Computed values

compound & space group & case & theory & remark & result \\
\hline
Ag$_5$HfMg$_4$ & P4/mmm, tetragonal & - & BEEF-vdW & - & density of states within about 0.2 eV of the Fermi level 0.470 states/eV per atom \\
PtMgAs & F$\bar{4}$3m, cubic & - & GGA-PBEsol & - & density of states within about 0.2 eV of the Fermi level 0.426 states/eV per atom; mean Fermi velocity 7.108 10⁵ m/s \\
(100)-oriented Pt$_2$MnSc surface & I4/mmm, tetragonal & 4.1 Å film & vdW-DF & - & density of states within about 0.2 eV of the Fermi level 0.586 states/eV per atom; spin polarisation near the Fermi level -24.07 %; largest spin moment on one atom 4.342 μB \\
(10$\bar{1}$0)-oriented Bi$_2$AuSb surface & R$\bar{3}$m, rhombohedral & 3.7 Å film & GGA-PBEsol & doubtful & density of states within about 0.2 eV of the Fermi level 0.396 states/eV per atom \\
Zr6SiSb2 & P-62m & - & GGA-PBEsol & - & density of states within about 0.2 eV of the Fermi level 0.442 states/eV per atom; shear modulus (Hill average) 65.21 GPa; Young's modulus (Hill average) 166.9 GPa; elastic constant C11 215.5 GPa; elastic constant C12 97.40 GPa; elastic constant C13 80.56 GPa \\
(110)-oriented Fe$_4$TaHf$_5$ surface & P4/mmm, tetragonal & 8.8 Å film & GGA-PBEsol & - & density of states within about 0.2 eV of the Fermi level 0.969 states/eV per atom \\
(10$\bar{1}$0)-oriented In$_2$PdLa$_3$Mg$_3$ surface & P$\bar{6}$2m, hexagonal & 19.8 Å film & GGA-PBEsol & - & density of states within about 0.2 eV of the Fermi level 1.061 states/eV per atom \\
(110)-oriented Au$_2$YMg surface & P4/mmm, tetragonal & 9.6 Å film & DFT-LDA & doubtful & density of states within about 0.2 eV of the Fermi level 0.648 states/eV per atom \\
InPdMg$_3$ & - & film with its surfaces parallel to the (001) planes, about 9 Å thick (on the ordered crystal's own axes) & OFR2 & doubtful & density of states within about 0.2 eV of the Fermi level 0.573 states/eV per atom \\
(100)-oriented InAgKCl$_6$ surface & C2, monoclinic & 3.5 Å film & r2SCAN meta-GGA & - & density of states within about 0.2 eV of the Fermi level 0.215 states/eV per atom \\
TaSe$_2$ & Cmce, orthorhombic & ultrathin sheet, 3 layers & TM & - & density of states within about 0.2 eV of the Fermi level 0.823 states/eV per atom \\
(001)-oriented Al$_5$Pd$_6$ surface & Immm, orthorhombic & 19.3 Å film & r²SCAN+rVV10+SOC & - & density of states within about 0.2 eV of the Fermi level 0.369 states/eV per atom \\